r2SCANh run on zinc-blende CdTe [F-43m] finished: formation enthalpy = -0.6 eV/atom [experiment: formation enthalpy = -100 kJ/mol (zincblende)]
r2SCAN+rVV10 run on HgIn₂Te₄ [I-42m] finished: formation enthalpy = -0.4 eV/atom
r²SCAN run on CuGeAsSe [Pca21] finished: formation enthalpy = -0.2 eV/atom
r²SCAN run on ilmenite-type MnO₃Sn finished: formation enthalpy = -1.9 eV/atom
r²SCAN run on Ta₇W₈Zn [P-43m], no spin finished: formation enthalpy = 0.0 eV/atom
r²SCAN run on Pb3TiO5 [P4mm] finished: formation enthalpy = -1.9 eV/atom
r2SCAN+U+rVV10 run on Ba₂CuF₆ [Cmce] finished: formation enthalpy = -3.5 eV/atom
HSE06 run on ScSrTe₄Y [Pnma] finished: formation enthalpy = -1.7 eV/atom
HSE06 run on CsHoZnSe3 [Cmcm] finished: formation enthalpy = -1.6 eV/atom
r²SCAN run on Li₅S₄Y [Immm] finished: formation enthalpy = -1.7 eV/atom
r²SCAN run on OZr₂ [P312] finished: formation enthalpy = -2.0 eV/atom
r²SCAN run on Li24Nb7WO28 [P1] finished: formation enthalpy = -2.4 eV/atom
r2SCANh run on Zn16Ti16O47Se [P1] finished: formation enthalpy = -2.6 eV/atom
r²SCAN run on clinokurchatovite (B₂CaMgO₅) finished: formation enthalpy = -3.0 eV/atom
r²SCAN run on LaPd4Au2 [I4/mmm] finished: formation enthalpy = -0.6 eV/atom
r2SCAN+rVV10 run on Cd₂₄Hg₇PdTe₃₂ [Cmm2] finished: formation enthalpy = -0.4 eV/atom